crystal	space group	system	method	result
Ba2F2IBr	P4mm	1 + 1 superlattice	LDA	mean electron mass 0.49 m_e
Al2SbAs	P-4m2	1 + 1 superlattice	LDA	energy of formation -0.32 eV/atom